MACE-MPA-0 (machine-learned potential) gives C3N3NbV5 (P3m1) a lowest optical phonon at the zone centre (negative if imaginary) of 72.27 cm⁻¹.